Computed values

We ran DFT-PBEsol on Hf2TiGeO8 in Pmmm and found that its computed maximum gap around the Fermi energy is 1.770 eV and its computed E_gap (HOMO-LUMO) is 1.770 eV.
When tetragonal I4 Se1 Tl2 in I4/mmm is calculated with DFT-PBEsol, the incompressibility is 14 GPa.
When a sheet of LaH2Cl in R-3m (3 layers) is calculated with r2SCAN+D4, the valence band maximum below the vacuum level is 6.48 eV.
We ran DFT-PBEsol on the trigonal C1 Ge4 Sn3 (11-20) surface in P3m1 (4.0 Å slab) and found that its surface formation energy is 0.60 J/m^2.
We ran HSE12s on the monoclinic As2 Ba1 O8 V1 (100) surface in C2/m (4.1 Å slab) and found that its computed VBM–CBM gap is 1.70 eV.
We ran DFT-PBEsol on Ca2ScPd4Ge3 in P-4m2 and found that its DOS near EF (about ±0.4 eV) is 0.584 states/eV per atom.
We ran DFT-HSE06 on the tetragonal Cl2 Fr4 O1 (100) surface in I4/mmm (14.5 Å slab) and found that its computed VBM–CBM gap is 1.32 eV.
When the tetragonal Al2 Ga3 N2 P3 (100) surface in I-4m2 (5.4 Å slab) is calculated with vdW-DF3-opt2 (remark: doubtful: it includes the strain energy of another functional's geometry), the surface formation energy is 1.15 J/m^2.
When neutral antisite manganese on the zinc sublattice (Mn_Zn) in triclinic Mn1 O5 Si1 Zn1 in P-1 (supercell size: 32 atoms, reference: pure elements) is calculated with DFT-HSE06 (remark: not the ground state; doubtful: it includes the strain energy of another functional's geometry), the defect formation energy is -1.05 eV.
When the neutral lithium interstitial (Li_i) in rhombohedral F6 Ra1 Sn1 in R-3 (simulation box of 24 atoms) is calculated with DFT-HSE06, the computed maximum gap around the Fermi energy is 4.797 eV, the computed E_gap (HOMO-LUMO) is 1.356 eV, the net spin magnetic moment per cell is 1 μ_B and the largest local spin magnetic moment μ_spin is 0.252 μ_B.
We ran DFT-r2SCAN on a substitutional lead impurity at the germanium site (Pb_Ge) in tetragonal Au3 Cu2 Ge1 in P4/mmm (on 1 of 4 sublattice sites) and found that its ΔE_sub is -0.21 eV.
When tetragonal Cu4 Pd5 W1 in P4/mmm is calculated with LDA (VWN), the DOS near EF (about ±0.2 eV) is 0.633 states/eV per atom.
We ran DFT-r2SCAN on substitutional cobalt (Co_Si) in Si-III (on 1 of 64 sublattice sites) (remark: doubtful) and found that its ΔE_sub is 1.04 eV.
When rhombohedral Ni1 Rh4 Si2 in R-3m is calculated with HSE12s, the DOS near EF (about ±0.4 eV) is 0.501 states/eV per atom.
We ran HSE06+D3(BJ) on a free-standing 2D crystal of monoclinic Pt1 S8 Se2 Sn4 in Cm (2L) (remark: doubtful: the reference from which the result counts may be unsound) and found that its valence band maximum below the vacuum level is 6.72 eV.
When the Cu3Au-type PdCu3 (311) surface (5.5 Å slab) is calculated with HISS (remark: doubtful: it includes the strain energy of another functional's geometry), the surface formation energy is 1.56 J/m^2.
When the tetragonal Al2 Mo1 O6 (100) surface in P4_2/mnm (4.5 Å slab) is calculated with MS1, the EA is 5.47 eV.
We ran vdW-DF-cx on the (010) surface of Ta3Mo2Rh in Cmmm (6.7 Å film) and found that its work function Φ is 4.48 eV.
We ran PBEsol+D3(BJ) on a substitutional germanium impurity at the aluminum site (Ge_Al) in trigonal Al2 Ca2 Se5 in P-3m1 (on 1 of 8 sublattice sites) (remark: doubtful: the moment doesn't fit the electron count, so bands are partly filled on this k-mesh) and found that its net spin magnetic moment per cell is 0.555 μ_B and its largest local spin magnetic moment μ_spin is 0.078 μ_B.
When tetragonal ordered Hf2Ge0.5Si0.5 in I422 is calculated with DFT-PBEsol (remark: without LO-TO splitting), the highest-frequency Γ mode without LO–TO splitting is 332 cm⁻¹.
We ran DFT-HSE06 on Sb substituting for S (site 1 of 3) in Li3PS4 in Pmn21 (1 in 16) (remark: doubtful) and found that its largest local spin magnetic moment μ_spin is 0.311 μ_B.
When a neutral cesium vacancy defect (Vac_Cs) in cubic B3 Cs1 H3 in Fm-3m (simulation box of 28 atoms) is calculated with DFT-r2SCAN, the average outward relaxation of the first-neighbor shell around the defect is 0.050 Å and the maximum host-atom displacement Δr_max is 0.093 Å.
We ran DFT-HSE06 on hexagonal In1 Nd1 Pt1 in P-62m and found that its DOS near EF (about ±0.2 eV) is 0.524 states/eV per atom, its spin polarisation near the Fermi level is -13.86 % and its largest local spin magnetic moment μ_spin is 3.102 μ_B.
We ran SevenNet-0 (machine-learned potential) on the hexagonal Cr1 Ru3 (0001) surface in P6_3/mmc (8.4 Å slab) and found that its surface formation energy is 2.34 J/m^2.
We ran PBEsol+DMFT on a substitutional ruthenium impurity at the zinc site (Ru_Zn) in kesterite-type Cu2ZnGeS4 (on 1 of 4 sublattice sites) and found that its largest screened d-shell local moment in the paramagnetic phase is 1.455 μ_B and its instantaneous d-shell moment (maximum over sites) is 1.938 μ_B.
When a substitutional cadmium impurity at the magnesium site (Cd_Mg) in orthorhombic MgSiN2 (on 1 of 8 sublattice sites) is calculated with r2SCAN+rVV10, the computed maximum gap around the Fermi energy is 4.018 eV and the computed E_gap (HOMO-LUMO) is 4.018 eV. Experimentally, undoped MgSiN2 (Pna21) has a band gap of 5.6 eV (X-ray emission and absorption).
We ran PBEsol+D3(BJ) on the rhombohedral ordered ZnS0.2Se0.6Te0.2 (11-20) surface in R3m (6.0 Å slab) and found that its valence band maximum below the vacuum level is 5.71 eV.
When a substitutional palladium impurity at the copper site (Pd_Cu) (next to 6 Al and 6 Cu) in rhombohedral Ag2 Al3 Cu2 in R3m (on 1 of 8 sublattice sites) is calculated with DFT-PBEsol, the DOS near EF (about ±0.4 eV) is 0.291 states/eV per atom.
We ran MS1 on the monoclinic Cr1 Mo8 W2 (100) surface in C2/m (7.6 Å slab) (remark: doubtful: it includes the strain energy of another functional's geometry) and found that its surface formation energy is 3.75 J/m^2.
When tetragonal Ag1 Li2 Na1 Rb4 Te4 in I-42m is calculated with DFT-PBEsol (remark: doubtful), the direction-averaged hole mass mh (harmonic mean) is 0.770 m₀.
When a substitutional antimony impurity at the bismuth site (Sb_Bi) in orthorhombic Bi2 O5 Si1 in Cmc2_1 (on 1 of 8 sublattice sites) is calculated with DFT-HSE06, the computed maximum gap around the Fermi energy is 3.823 eV and the computed E_gap (HOMO-LUMO) is 3.823 eV.
We ran DFT-PBEsol on Pt substituting for Rh in KRhTe2 in R3m (1 in 7) and found that its ΔE_sub is 0.52 eV.